Calculated properties

* Ag₂CuSn [Pmn2₁], +1.6% equibiaxial strain in (100): LDA theoretical band gap 0.0 eV
* Ni8CN [P4/mmm], spins alternating (100) planes: PBE theoretical band gap 0.0 eV
* Pb2GeS3 [P-3m1]: PBEsol ΔEf -0.4 eV/atom
* Ti₂CN [P4/mmm], at a pressure of 8 GPa: SevenNet-0 (machine-learned potential) lowest ω_opt(Γ) (< 0 if imaginary) 204.0 cm⁻¹
* TaW₄C₅ [P6̄m2], +4.5% equibiaxial strain in (0001), other strain components zero: PBEsol average nearest-neighbor distance ⟨dNN⟩ 2.248 Å, shortest W–neighbor distance in the first coordination shell 2.227 Å, first-shell W bond distance (max.) 2.268 Å
* HfWO₅ [Pmn2₁]: PBEsol ΔEf -2.7 eV/atom
* SiSn [P3m1]: LDA density of states within about 0.2 eV of the Fermi energy 0.114 states/eV per atom
* MgCdSSe [R3m]: HSE06@PBE theoretical smallest direct gap 2.609 eV
* Ca₂MgPbGe₂ [P4̄m2], P4̄m2 configuration, 33% heteroatomic pairs: PBE a-axis length 5.050 Å, c-axis lattice parameter 6.809 Å, crystal density 4.370 g/cc, average nearest-neighbor distance ⟨dNN⟩ 3.034 Å
* WMoN2 [P-3m1], +2.4% biaxial strain in the (0001) plane: r²SCAN density of states within about 0.2 eV of the Fermi energy 0.425 states/eV per atom, mean Fermi velocity ⟨vF⟩ 7.408 10⁵ m/s
* VSnHfSe₆ [P3m1]: HSE06 magnetic moment per atom 0.1 μB/atom
* In₄NPSb₂ [R3m]: MACE-MPA-0 (machine-learned potential) ΔEf 0.1 eV/atom
* WTiSi₂ [P6̄m2]: r²SCAN atomic volume 15 Å^3/atom
* RbYMo₂O₆ [P4/mmm]: r²SCAN DOS at the Fermi level 0.372 states/eV per atom
* Ta₂MoO₈ [Cmmm]: vdW-DF-cx ΔEf -2.6 eV/atom
* simple cubic germanium: vdW-DF-C09 density of states within about 0.4 eV of the Fermi energy 0.469 states/eV per atom, ω_max(Γ) of the simulation cell 111.4 cm⁻¹